With HSE06@PBE, we obtain for 2H-SnS2 (+2.25% shear deformation between [11-20] and [0001]) (remark: doubtful: the k-points may have missed a band edge, or a crossing of bands) a calculated electronic band gap of 2.04 eV. Experimentally, unstrained SnS2 (hexagonal, P-3m1) has a band gap of 2.3 eV.

Calculations on rhombohedral ordered AlP0.5Sb0.5 in R3m, #160 with HSE06@PBE yield a calculated electronic band gap of 0.96 eV.